DFT results

Calculations on TaSiTe in P4/nmm with r2SCAN+rVV10 yield an a-axis lattice constant of 3.518 Å and a cell parameter along the c axis of 10.16 Å. With DFT-r2SCAN, we obtain for a neutral Zn vacancy in Ga5 Zn3 in R3̄m (32-atom cell) (remark: doubtful) a density of states N(E) averaged over approximately EF ± 0.4 eV of 0.352 states/eV per atom. Calculations on an ultrathin sheet of Se1 Ta1 Te1 in P3m1 (1 layer) with rVV10 yield a cleaving energy of 0.48 J/m². With SevenNet-0 (machine-learned potential), we obtain for ZrV2Ru3 in P4/mmm a G_VRH of 37.26 GPa, a Young's modulus (Voigt–Reuss–Hill average) of 105.5 GPa, a second-order elastic constant C11 of 267.3 GPa, a second-order elastic constant C12 of 191.0 GPa, a second-order elastic constant C13 of 178.0 GPa and a second-order elastic constant C33 of 244.7 GPa. With PET-OMat-S (machine-learned potential), we obtain for Ca1 Cd1 Pb1 in P6̄2m a heat of formation of -0.40 eV per atom. Calculations on Sn substituting for As (site 1 of 2) in Rb2As2SSe3 in P1 (1 in 8) with r2SCAN50 yield a calculated HOMO-LUMO gap of 3.528 eV, a total magnetic moment per cell of 1 μB and a largest single-site spin moment (m_max) of 0.234 μB. Calculations on a neutral Cd interstitial in Cd7Se6Te in R3m (42-atom cell) with DFT-r2SCAN yield a maximum displacement of a host atom from its unrelaxed position of 0.237 Å. With DFT-HSE06, we obtain for the (101) surface of Co2Al3 in I4/mmm (8.6 Å film) a density of states N(E) averaged over approximately EF ± 0.2 eV of 0.240 states/eV per atom, a spin polarisation in the vicinity of the Fermi level of 25.26 % and a largest single-site spin moment (m_max) of 1.628 μB.